Calculated properties

When Zn on Ga's site in beta-Ga2O3 in C2/m (charge +1, spin 1, on the Ga site with 4 O at a mean 1.84 Å, about Cs symmetry, nucleus: Ga with 4 O at 1.82 to 1.87 Å, 3.22 Å from the atom with the most spin, mean of 2 alike) is calculated with HSE06, the ⁶⁹Ga nuclear quadrupole coupling eQV_zz/h is 20.9 MHz, the EFG asymmetry parameter η is 0.81, the site spin magnetisation (Voronoi-cell integration) is -0.003 electrons, the s-orbital spin population in the atom's PAW sphere is -0.002 electrons, the p-orbital spin population in the atom's PAW sphere is -0.003 electrons and the integrated d spin density inside the atomic PAW sphere is 0.001 electrons.
When interstitial N in wurtzite GaN in P63mc (charge +1, spin 1, about Cs symmetry, nucleus: Ga with 4 N at 1.90 to 1.96 Å, 1.96 Å from the atom with the most spin) is calculated with PBEsol on HSE06 geometries, the ⁶⁹Ga nuclear quadrupole coupling eQV_zz/h is 41.6 MHz and the site spin magnetisation (Voronoi-cell integration) is 0.039 electrons.
When Ga on Si's site in β-Si3N4 in P63/m (charge 0, spin 1/2, about Cs symmetry, nucleus: Ga with 4 N at 1.85 to 1.95 Å, part of the defect, 1.95 Å from the atom with the most spin) is calculated with r2SCAN on HSE06 geometries, the ⁶⁹Ga nuclear quadrupole coupling eQV_zz/h is 23.1 MHz and the site spin magnetisation (Voronoi-cell integration) is -0.005 electrons.
We ran PBEsol on HSE06 geometries on the vacancy–Al complex (Vac_Ga–Al_Ga) in monoclinic indium gallium zinc oxide (InGaZnO4) in P2/m, no. 10 (Ga and Zn ordered in rows, charge -2, spin 1/2, about Cs symmetry, nucleus: Ga with 4 O at 1.80 to 1.94 Å, 4.09 Å from the atom with the most spin, mean of 2 alike) and found that its ⁶⁹Ga nuclear quadrupole coupling eQV_zz/h is -28.9 MHz and its site spin magnetisation (Voronoi-cell integration) is 0.000 electrons.